crystal; symmetry; system; method; E_vac − E_CBM [eV]
imiterite (HgAg2S2); -; (010)-oriented surface, 3.9 Å film; r2SCAN+SOC; 3.9
Ca2AsH; No. 129; (100)-oriented surface, 10.9 Å film; r2SCAN+D3(BJ); 1.6